DFT results

lone Cu atom adsorbed on H-covered Si(100)-2×1 (two H per dimer, one on each Si atom) | DFT-PBEsol (remark: the same calculation in r2SCAN+rVV10 missed its lab check on barriers; the adatom is metastable, as it's lower once it enters or rearranges the surface; it may sink or react before it hops; it has partly or wholly broken a bond of the surface) | adatom migration barrier for hopping in the second most favourable direction: 0.499 eV
fcc Ir, vacancy-assisted diffusion of substitutional Mo on Ir sites, path: the lowest for long-range travel | RPBE (remark: a rival form or path lies close; the same calculation in PBEsol missed its lab check) | lowest principal value of the migration dipole tensor, P_saddle − ⟨P_ground⟩ with the ground state averaged over its orientations (positive when it dilates the lattice): 2.0 eV | middle eigenvalue of ΔP = P_saddle − ⟨P_ground state⟩, with ⟨ ⟩ the average over orientations (positive for lattice expansion): 2.0 eV | highest principal value of the activation elastic dipole tensor (saddle point minus orientation-averaged ground state, positive for expansion): 15.9 eV
Zn guest atoms at the symmetric (10-12)[1-210] tilt boundary of hcp Ru, solute coverage 1.46 atoms/nm² | DFT-r2SCAN (remark: this method missed its lab check) | segregation energy at the most stable site, relative to the most stable site in bulk Ru (negative = bound): -0.56 eV
amorphous HfO2 with 6.7 OH per nm², reaction [C2H5O]* + HfCp(NMe2)3 → NMe2* + [C2H5O]Hf(C5H5)(NMe2)2 (HfCp(NMe2)3 = (cyclopentadienyl)tris(dimethylamido)hafnium) at a full inhibitor layer of ethanol (bound by EtOH + OH* → C2H5O* + H2O; 5.9 per nm²), 1.19 nm² cell | ωB97M-V//r2SCAN+rVV10 (remark: not checked against measurements; in the adsorbed product the ligand only bridges to the surface; one patch of a glass that a learned potential made) | reaction energy from the separated reactants to the adsorbed products: 1.66 eV
w-AlN:B with B at 16.7% of cation sites, zero stress, single Al₄₀B₈N₄₈ SQS, homogeneous polarization switching via the nonpolar h-BN-like phase | DFT-PBEsol (remark: not checked against measurements) | ΔEsw (switching barrier): 283.1 meV per formula unit | energy of the switched state referenced to the as-built state, dopants staying on the same sites: 1.2 meV per formula unit
w-Al₀.₈₃Sc₀.₁₇N with mutually compensating cation and nitrogen vacancies (4.17% and 4.17% of the respective sublattices), zero pressure, one Al₃₈Sc₈N₄₆ SQS | DFT-PBEsol (remark: the same calculation in r2SCAN+rVV10 missed its lab check) | high-frequency dielectric constant perpendicular to the c axis: 5.20 | ε∞,∥: 5.35
AlH2(N(CH3)3) adsorbed on Al/Rh-terminated RhAl(110) | optB88-vdW//rev-vdW-DF2 (remark: the same calculation in rev-vdW-DF2 missed its lab check) | E_f (vs. Al(s), CH₄(g), NH₃(g), H₂(g)): -0.21 eV
amorphous Si₂N₂O network, reaction Si-O + H2 → Si-H + H-O of one molecule with one Si-O bond, for the bond with the lowest-lying transition state identified | r2SCAN+rVV10 (remark: barely checked against measurements; a learned potential made the glass; probably about 0.2 eV too low, to judge by coupled cluster on molecules; the attacked bond doesn't fully break) | E_act with respect to the molecule's most favorable state next to the bond: 1.69 eV
amorphous In-Ga-O with In:Ga = 1:2, In atom (with a share of the trapped electrons; neighbours O at 2.13, 2.24 and 2.28 Å; nearest metal In at 2.94 Å; 1.91 Å from the defect) at an O vacancy (charge 0; the missing O was bonded to 4 In; nearest metals In at 1.9 Å, In at 2.1 Å, In at 2.2 Å, Ga at 3.3 Å and In at 3.6 Å) | HSE06 on r2SCAN geometries (remark: such values missed their lab check, which had only other elements; a learned potential made the glass) | quadrupole coupling constant C_Q of ¹¹⁵In: -265 MHz | asymmetry parameter η of the electric field gradient tensor: 0.68
a-InGaZnO₄ (cooling rate 3 K/ps), O atom (bonded to 1 In and 2 Zn; 3.77 Å from the defect) at an O vacancy (charge 0; the missing O was bonded to 1 In, 1 Ga and 2 Zn; nearest metals Zn at 1.7 Å, Ga at 1.8 Å, Zn at 2.3 Å, In at 2.4 Å and Zn at 2.9 Å) | LAK on r2SCAN geometries (remark: such values missed their lab check; a learned potential made the glass) | electric quadrupole coupling constant C_Q of the O-17 nucleus: 3.24 MHz
bare Mo(110), reaction [C6H17N2Si]* + Mo(NtBu)2(NMe2)2 → NMe2* + [C6H17N2Si]Mo(NtBu)2(NMe2)* (Mo(NtBu)2(NMe2)2 = bis(tert-butylimido)bis(dimethylamido)molybdenum) at a full inhibitor layer of bis(dimethylamino)dimethylsilane (bound by SiMe2(NMe2)2 → SiC6H17N2* + ½ H2; 2.0 per nm²), 1.54 nm² cell | r2SCAN+rVV10 (remark: not checked against measurements; a higher saddle may lie on the way; from a constrained structure, not a true saddle) | apparent barrier (transition state vs. separated reactants): 2.57 eV | activation barrier from the adsorbed state: 3.34 eV
GeSi₃ in P-4m2, interstitial B (Bᵢ), chemically ordered alloy | r2SCAN with HSE06 band edges (remark: a lower state may be missing; this method missed its lab check on levels) | ZPL position for hole capture by a center of charge -1: 0.72 eV | reorganisation energy λ for hole capture by a centre of charge -1: 0.17 eV | ⟨ħω⟩ (h⁺ capture, initial q = -1): 30 meV | lower limit of the Huang-Rhys parameter for hole capture at q = -1: 5.7 | classical barrier ΔEb for non-radiative hole capture in the -1 charge state: 0.45 eV | full width at half maximum of the emission band at 300 K for hole capture at charge -1: 0.23 eV
an isolated pair of neutral Kr and Sr atoms, lowest electronic state found, head-on collision, by centre-of-mass energy | scalar-relativistic LDA (remark: not checked against measurements) | turning-point distance for a collision energy of 1000 eV: 0.628 Å | turning-point distance for a collision energy of 3000 eV: 0.4461 Å
W(110) (clean surface), C atom (in C2H5O; bonded to 3 H and C) of reacted Si(OEt)4 (split into C6H15O3Si (on W) and C2H5O (on W)), adsorbed at a surface density of 0.88 × 10¹⁴ per cm² | PBEsol ΔSCF on r2SCAN+rVV10 geometries (remark: not checked against measurements; other products may be lower) | core-level C 1s binding-energy shift (relative to C bonded to 3 H and C in gaseous Si(OEt)4, after adding the adsorbate-free surface's work function): -0.57 eV
am-Al₂O₃ with a surface OH concentration of 7.2 per nm², C atom (bonded to 2 F, and to O and Al of the surface) of intact adsorbed CF2, adsorbed at a surface density of 0.90 × 10¹⁴ per cm² | r2SCAN+rVV10 (remark: one small patch, and a learned potential made the glass; the surface is metastable, as it has a lower form; at best metastable, as a reacted form is lower; a bond of the surface opens) | minimum bond distance r_min(C–F): 1.39 Å | d_max(C–F): 1.40 Å | C–O bond length to the surface: 1.37 Å | C–Al bond length to the surface: 2.00 Å | height above the topmost non-hydrogen atom of the adsorbate-free surface: -0.7 Å
gas-phase reaction AlEt3 + NH3 → AlEt2(NH2) + C2H6 | CCSD(T)//PBE0-D3(BJ) (remark: not checked against measurements) | reaction enthalpy ΔHr at T = 298 K: -112.4 kJ/mol
reaction Ta(C₂H₅)F₄* + H* → TaF₄* + C₂H₆* on Al-terminated Al₃Ta(110) | RPBE//rev-vdW-DF2 (remark: this method puts whole depositions too far uphill) | reaction energy for separately adsorbed reactants and products: -1.09 eV
solid Zr(C14H20OSi2)Br2 (C14H20OSi2 has SMILES C[Si](C)(O[Si](C)(C)[c-]1cccc1)[c-]1cccc1), molecular crystal, space group P21/c, 4 formula units per primitive cell | r2SCAN+rVV10//rev-vdW-DF2 (remark: the same calculation in rev-vdW-DF2 missed its lab check on differences between like compounds) | static energy of sublimation ΔE_sub, phonons and molecular vibrations excluded: 144.2 kJ/mol | ΔH_sub(298 K) estimated as ΔE_static − 2RT: 139.2 kJ/mol
bixbyite In2O3 in Ia-3, interstitial Si, in the lowest form on its migration path | DFT-HSE06 (remark: not checked against measurements) | relaxation volume at charge +4, Fermi level at the top of the valence band: 26.2 Å³ | relaxation volume for q = +4, EF at the CBM: 49.9 Å³
Nb3Te4 in P63/m, r2SCAN structure | PBEsol + Boltzmann transport with a constant mean free path (remark: the same calculation in r2SCAN missed its lab check; without dispersion, so weakly bound layers or chains may lie too far apart; so anisotropic that a polycrystal's value can lie far from the mean) | apparent charge-carrier density from the modulus of the mean Hall constant at 295 K: 0.170 ×10²² cm⁻³
N₂ on the 2×1 reconstructed Ge(100) surface terminated by one H per dimer atom, non-dissociative adsorption, θ = 0.78 nm⁻² | r2SCAN+rVV10 | Q_Bader(adsorbate), net: -0.03 e | adsorbate-induced shift of the vacuum level: 0.02 eV
β-Si₃N₄ in P6₃/m, complex of a P substitutional on Si and a N vacancy defect (P_Si–Vac_N), charge +1, spin 1/2, on the N site with 3 Si at a mean 1.74 Å, about C1 symmetry, nucleus: Si with 3 N at 1.72 to 1.75 Å, 3.1 Å from the atom with the most spin | DD-PBE0 on HSE06 geometries (remark: this charge is never the stable one) | N↑ − N↓ in the atom's Voronoi cell: 0.142 electrons
AlN(10-10), with one NH2 on each top Al and one H on each top N, after replacing 6.5 NH2 per nm² by F, reaction NH2(surface) + HF(g) → F(surface) + NH3(g), cell area 0.93 nm² | RPBE//r2SCAN+rVV10 (remark: not checked against measurements) | average reaction energy from zero to this coverage: -1.34 eV | avg. reaction energy, initial coverage 4.3 nm⁻², final coverage as stated: -1.09 eV
SiO₂ on the (0001) and (000-1) surfaces of 4H-SiC, added N atom (bonded to 3 Si at 1.78 to 1.79 Å; 4.0 Å into the 4H-SiC from the interface at the Si face (0001) of 4H-SiC) at a C vacancy with 3 N in place of 3 Si beside it (charge +2; spin moment 1 μB; 3.7 Å into the 4H-SiC from the interface at the Si face (0001) of 4H-SiC) in a stack | PBEsol ΔSCF on HSE06 geometries (remark: atoms' shifts narrowly missed their lab check; one small model of the interface; the mean of any spin-split line; includes a wider rearrangement of the stack; atoms move off their sites) | N 1s core-level binding energy referenced to the VBM of 4H-SiC and calibrated against one experimental peak: 397.13 eV